1. intermetallic MgAu$_2$Ga(10-10) slab (space group P6$_3$/mmc), 3.8 Å thin film: PBEsol work function φ 4.29 eV